Crystal; Space group; Method; E_f [eV/atom]
monoclinic Mg2ZrSnN4; P2/m; SevenNet-0 (machine-learned potential); -0.8